First-principles data

Within r2SCAN meta-GGA, a single O atom inserted into amorphous Ta36Si14N50 (results from individual cells averaged) (remark: not checked against measurements; one hop may have a higher saddle; the chain of hops may not join up in DFT; the glass itself settled at a site, which makes this unsure; a cell of the glass isn't fully settled; leaves out a cell with no converged saddle; a learned potential made the glass) is found to have a zero-point correction to the activation energy of diffusion of -0.02 eV.

Within r2SCAN meta-GGA, an extra C atom in amorphous TiSi (mean over cells) (remark: not checked against measurements; a learned potential made the glass) is found to have a zero-point correction to the activation energy of diffusion of -0.03 eV.

a single Cl atom inserted into amorphous Ta4N5 (results from individual cells averaged) was studied in r2SCAN meta-GGA (remark: not checked against measurements; a most stable site has a host atom moved to another place, and a lower one may have been missed; the glass itself settled at a site, which makes this unsure; an unconverged hop may be higher; leaves out a cell with no converged saddle; a learned potential made the glass), where its zero-point correction to the activation energy of diffusion equals -0.01 eV.